Computed values

| Crystal | Symmetry | Case | Theory | Remark | E$_{vac}$ − E$_F$ [eV] |
|---|---|---|---|---|---|
| ZrVTe$_4$ | - | neutral vacant tellurium site (next to 1 V and 2 Zr) in a sheet, 36-atom cell | GGA-PBEsol | doubtful | 4.82 |
| TiTa$_2$Ru$_5$Al$_2$ | P4/mmm, No. 123 | (101) face, 12.1 Å film | r2SCAN meta-GGA | - | 3.96 |
| CaInF$_6$ | - | film with its surfaces parallel to the (001) planes, about 13 Å thick, with Cl for the outermost F | DFT-LDA | - | 8.38 |
| CaRu2Ga3 | Cmcm | (110) surface, 6.0 Å film | HSE06 hybrid DFT | - | 3.83 |
| Y$_3$NiSn$_5$ | P-62m, No. 189 | (10-10) face, 13.3 Å film | HSE06 hybrid DFT | - | 3.29 |
| Hf2Ni | I4/mcm | (100) surface, 9.5 Å film | DFT-LDA | - | 3.48 |
| GaAl$_2$PAs$_2$ | Immm, No. 71 | (001) face, 5.7 Å film | r2SCAN+D3(BJ) | - | 4.82 |
| V3Cr5 | P4/mmm | (110) surface, 10.1 Å film | HSE06 hybrid DFT | - | 4.83 |
| Nb$_4$Sn$_3$ | I4/mmm, No. 139 | (101) face, 3.5 Å film | GGA-PBEsol | - | 3.83 |
| TaCo$_3$ | I4/mmm, No. 139 | (100) face, 3.6 Å film | r2SCAN meta-GGA | - | 4.18 |
| Pt2Cu | Pnma | (100) surface, 7.6 Å film | v2-sregTM | - | 5.39 |
| Hf3RhCo2Al3 | P-62m | (10-10) surface, 11.9 Å film | r2SCAN+rVV10 | - | 4.14 |
| La2YRhPd2Sn3 | Amm2 | (010) surface, 19.6 Å film | BEEF-vdW | - | 2.95 |
| YPd$_2$ZnGa$_2$ | P-3m1, No. 164 | (11-20) face, 6.4 Å film | GGA-PBEsol | - | 4.35 |
| In$_2$S$_2$Se | - | substitutional antimony on the selenium site in a sheet, 25% Sb | LAK | doubtful | 6.20 |
| Fe2CoNi3 | Cmmm | (100) surface, 3.5 Å film | r2SCAN+rVV10 | - | 4.63 |